Calculated properties

formula  space group  case  method  remark  result
Nb10Si7  P-31m, trigonal  point defect As_Si (6-fold site), 1/14 substitution  HISS  -  near-Fermi-level density of states (DOS, window half-width ≈ 0.4 eV) 0.371 states/eV per atom
Ba3Ga4Si2  C2/m, monoclinic  point defect Ge_Si, 1/6 substitution  HSE06  -  near-Fermi-level density of states (DOS, window half-width ≈ 0.4 eV) 0.347 states/eV per atom
C15 PuRu2  -  -  rVV10  doubtful  near-Fermi-level density of states (DOS, window half-width ≈ 0.4 eV) 2.179 states/eV per atom; spin polarization P close to the Fermi level 60.72 %; largest on-site spin moment 4.622 μB
ZrTaCr2O8  Cmmm, orthorhombic  -  r2SCAN  -  near-Fermi-level density of states (DOS, window half-width ≈ 0.4 eV) 0.238 states/eV per atom; spin polarization P close to the Fermi level 99.99 %; largest on-site spin moment 2.285 μB
Pt6PdAl  P4/mmm, tetragonal  point defect Ni_Pd, 1/4 substitution  LDA  -  near-Fermi-level density of states (DOS, window half-width ≈ 0.4 eV) 1.001 states/eV per atom
Li2AuGe  F-43m, cubic  neutral point defect v_Au, supercell size: 32 atoms  PBEsol  -  near-Fermi-level density of states (DOS, window half-width ≈ 0.4 eV) 0.272 states/eV per atom
Ag15HgAl8  C2/m  -  rev-vdW-DF2  -  near-Fermi-level density of states (DOS, window half-width ≈ 0.4 eV) 0.257 states/eV per atom
Mn3Ga4  R-3m, rhombohedral  neutral point defect v_Mn (14-fold site), supercell size: 28 atoms  HISS  -  near-Fermi-level density of states (DOS, window half-width ≈ 0.4 eV) 0.263 states/eV per atom; spin polarization P close to the Fermi level -15.10 %; M_tot per cell 39.72 μB; largest on-site spin moment 3.877 μB
Mo2Al2B7C  Fmm2, orthorhombic  near pair  PBEsol  -  near-Fermi-level density of states (DOS, window half-width ≈ 0.4 eV) 0.280 states/eV per atom; pair interaction energy E_int (negative values indicate attraction) 0.566 eV
La2PtNi3As4  C222, orthorhombic  point defect Co_Ni (5-fold site), 1/9 substitution  r2SCAN  -  near-Fermi-level density of states (DOS, window half-width ≈ 0.4 eV) 0.486 states/eV per atom
Ba2Au4AgSi3  P-4m2, tetragonal  neutral point defect v_Ba, supercell size: 30 atoms  PBEsol  -  near-Fermi-level density of states (DOS, window half-width ≈ 0.4 eV) 0.434 states/eV per atom
Y3Au2Ag3  P31m, trigonal  -  PBEsol  -  near-Fermi-level density of states (DOS, window half-width ≈ 0.4 eV) 0.644 states/eV per atom
Ti3Rh2Au  P4/mmm, tetragonal  -  r2SCAN  -  near-Fermi-level density of states (DOS, window half-width ≈ 0.4 eV) 0.860 states/eV per atom; spin polarization P close to the Fermi level 6.42 %; largest on-site spin moment 0.770 μB
Ba3FeTa2O9  P-3m1  neutral O vacancy (next to 1 Fe and 1 Ta), 30-atom cell  BEEF-vdW  -  near-Fermi-level density of states (DOS, window half-width ≈ 0.4 eV) 0.227 states/eV per atom; spin polarization P close to the Fermi level -83.37 %; M_tot per cell 6.007 μB; largest on-site spin moment 3.522 μB
Pd6AgBi  P4/mmm, tetragonal  neutral point defect Ag_Bi, supercell size: 32 atoms  PBEsol  -  near-Fermi-level density of states (DOS, window half-width ≈ 0.4 eV) 0.863 states/eV per atom
moncheite (platinum ditelluride)  -  point defect In_Pt, 1/9 substitution  HSE12  -  near-Fermi-level density of states (DOS, window half-width ≈ 0.4 eV) 0.162 states/eV per atom
ScGeTe4  Cmc21, orthorhombic  -  rev-vdW-DF2  -  near-Fermi-level density of states (DOS, window half-width ≈ 0.4 eV) 0.445 states/eV per atom
VCr4Ir5  P4/mmm  Co substituting for Ir (site 3 of 3), 10% Co  vdW-DF-C09  -  near-Fermi-level density of states (DOS, window half-width ≈ 0.4 eV) 1.036 states/eV per atom
Ni5Ga6  C2/m, monoclinic  neutral point defect v_Ni (site 2 of 3), supercell size: 33 atoms  PBEsol  doubtful: it relaxed to a cell whose proportions differ from the given one's by over 8%  near-Fermi-level density of states (DOS, window half-width ≈ 0.4 eV) 0.420 states/eV per atom
Pt2Al3  P-3m1  Fe substituting for Al (6-fold site), 1 in 18  HISS  -  near-Fermi-level density of states (DOS, window half-width ≈ 0.4 eV) 0.177 states/eV per atom; spin polarization P close to the Fermi level -6.57 %; M_tot per cell 3.696 μB; largest on-site spin moment 3.519 μB
diniobium carbide (Nb2C)  P-3m1, trigonal  point defect Cu_Nb, 1/18 substitution  r²SCAN+D3(BJ)  -  near-Fermi-level density of states (DOS, window half-width ≈ 0.4 eV) 0.398 states/eV per atom
Zr2TiIn  P4/mmm  neutral In vacancy, 32-atom cell  PBEsol  -  near-Fermi-level density of states (DOS, window half-width ≈ 0.4 eV) 1.152 states/eV per atom
Mg12In3Bi  P4/mmm, tetragonal  -  PBEsol  doubtful  near-Fermi-level density of states (DOS, window half-width ≈ 0.4 eV) 0.384 states/eV per atom
AgCu3Al2  P3m1, trigonal  neutral point defect v_Cu (site 3 of 3), supercell size: 54 atoms  HSE06  -  near-Fermi-level density of states (DOS, window half-width ≈ 0.4 eV) 0.229 states/eV per atom
Ca2IrB  R3m, rhombohedral  neutral point defect v_Ca (site 2 of 2), supercell size: 28 atoms  mBEEF  -  near-Fermi-level density of states (DOS, window half-width ≈ 0.4 eV) 0.544 states/eV per atom
Sc4Sn3  I-43d, cubic  -  LDA  doubtful: the average over energy may be far from the value at the Fermi level itself, and can even change the other way  near-Fermi-level density of states (DOS, window half-width ≈ 0.4 eV) 0.694 states/eV per atom
iridium oxide (IrO2)  P42/mnm, tetragonal  point defect Ru_Ir, 1/8 substitution  HSE06  -  near-Fermi-level density of states (DOS, window half-width ≈ 0.4 eV) 0.356 states/eV per atom
Fe2Co5Si  Pbam, orthorhombic  neutral point defect Co_Si, supercell size: 32 atoms  r2SCAN  -  near-Fermi-level density of states (DOS, window half-width ≈ 0.4 eV) 0.584 states/eV per atom; spin polarization P close to the Fermi level -43.90 %; M_tot per cell 56.13 μB; largest on-site spin moment 2.995 μB
TiPd12Sn3  P4/mmm, tetragonal  point defect Sb_Sn (site 2 of 2), 1/6 substitution  PBEsol  -  near-Fermi-level density of states (DOS, window half-width ≈ 0.4 eV) 0.328 states/eV per atom
ThSiSe  I4/mmm, tetragonal  point defect Ni_Si, 1/10 substitution  HSE12  doubtful  near-Fermi-level density of states (DOS, window half-width ≈ 0.4 eV) 0.172 states/eV per atom
ordered PtS0.75Se1.25  Pm, monoclinic  -  rVV10  -  near-Fermi-level density of states (DOS, window half-width ≈ 0.4 eV) 0.230 states/eV per atom
FeCoSi  Pnma, orthorhombic  -  PBEsol  -  near-Fermi-level density of states (DOS, window half-width ≈ 0.4 eV) 1.122 states/eV per atom; spin polarization P close to the Fermi level -29.28 %; largest on-site spin moment 1.512 μB